{"compound": "the reaction RuCp2* → Ru(Cp)* + (Cp)* on Ru(10-15) precovered with 8.9 CO per nm²", "system": "1.69 nm² cell", "method": "harmonic transition-state theory on rev-vdW-DF2", "remark": "this method missed its lab check on clean surfaces' barriers; an adsorbate's ring lies on the surface, and has nearly left its metal; the saddle has no imaginary mode on a rigid slab; may be too fast, as any rise to the separated fragments isn't counted", "log10 of the forward rate coefficient in s⁻¹ at 200 °C": 0.2, "log10 of the forward rate coefficient in s⁻¹ at 300 °C": 2.3, "log10 of the forward rate coefficient in s⁻¹ at 400 °C": 3.8}
{"compound": "reaction RhO(MeCp)* → Rh(MeCp)* + O* on Rh(100)", "method": "harmonic transition-state theory on RPBE//rev-vdW-DF2", "remark": "a bond is so stretched that an adsorbate may be little more than its pieces", "log10 of the forward rate coefficient in s⁻¹ at 200 °C": 7.8, "log10 of the forward rate coefficient in s⁻¹ at 300 °C": 8.6, "log10 of the forward rate coefficient in s⁻¹ at 400 °C": 9.1}
{"compound": "reaction Ir(MeCp)(chd)* + O* → Ir(chd)* + cyclo[C(CH3)(O)CHCHCHCH]* on Ir(211)", "system": "chd: 1,3-cyclohexadiene", "method": "harmonic transition-state theory on RPBE//rev-vdW-DF2", "remark": "an adsorbate's ring lies on the surface, and has nearly left its metal; the saddle is only one stage's, and another may be higher; a much lower path may exist; DFT didn't follow the whole path", "base-10 logarithm of the per-site forward rate constant in s⁻¹ at 200 °C and unit coverages": -22.3, "base-10 logarithm of the per-site forward rate constant in s⁻¹ at 300 °C and unit coverages": -16.0, "base-10 logarithm of the per-site forward rate constant in s⁻¹ at 400 °C and unit coverages": -11.6}
{"compound": "MoF5* → MoF4* + F* on Mo(110) precovered with 10.7 O/nm²", "system": "supercell area of 1.12 nm²", "method": "harmonic transition-state theory on r2SCAN+rVV10//rev-vdW-DF2", "remark": "the same calculation in rev-vdW-DF2 missed its lab check on clean surfaces' barriers; the layer rearranges into a higher form than its reference, and a lower one may exist; an adsorbed state may be short-lived; it may split as it lands; the layer has a lower arrangement that the search missed; the barrier may be too high, as the path starts above the reactants' lowest state; may be too fast, as any rise to the separated fragments isn't counted", "log10 of the forward rate coefficient in s⁻¹ at 200 °C": 0.7, "log10 of the forward rate coefficient in s⁻¹ at 300 °C": 2.7, "log10 of the forward rate coefficient in s⁻¹ at 400 °C": 4.2}
{"compound": "reaction AlH(N(CH3)3)* → Al(N(CH3)3)* + H* on Al/Cu-terminated η2-CuAl(001) (axes b < c < a)", "method": "harmonic transition-state theory on RPBE//rev-vdW-DF2", "log10 of the forward rate coefficient in s⁻¹ at 200 °C": 7.1, "log10 of the forward rate coefficient in s⁻¹ at 300 °C": 8.2, "log10 of the forward rate coefficient in s⁻¹ at 400 °C": 8.9, "log10 of the reverse rate constant in s⁻¹ at 300 °C, per site at unit coverages": 8.5}
{"compound": "the reaction AlCl2I* → AlClI* + Cl* on Al/Cu-terminated θ-CuAl2(101)", "method": "harmonic transition-state theory on RPBE//rev-vdW-DF2", "log10 of the forward rate coefficient in s⁻¹ at 200 °C": 11.9, "log10 of the forward rate coefficient in s⁻¹ at 300 °C": 12.1, "log10 of the forward rate coefficient in s⁻¹ at 400 °C": 12.2, "log10 of the reverse rate constant in s⁻¹ at 300 °C, per site at unit coverages": 11.6, "log10 of the reaction probability per incident gas molecule at 300 °C": 0.0}